DFT results

r²SCAN ΔSCF on r²SCAN+rVV10 geometries run on bare α-Al2O3(0001), surface O atom (bonded to 3 Al, and to Zr of the adsorbate; 0.1 Å below the adsorbate-free surface's top heavy atom; one of 3 alike) beside reacted ZrCp(NMe2)3 (split into C6H18N3Zr (on Al and O) and C5H5 (on Al)), coverage 0.73 per nm² (remark: its lab check passed, but had no case like this; other products may be lower) finished: binding energy E_b of the oxygen 1s level with respect to the vacuum level of the surface without adsorbates (calibrated to one measured line) = 535.90 eV, ΔE_B(O 1s) relative to the substrate line = 0.56 eV, initial-state part of BE(O 1s) − BE(substrate O 1s) = 0.64 eV, final-state contribution to the O 1s core-level shift relative to the substrate peak = -0.08 eV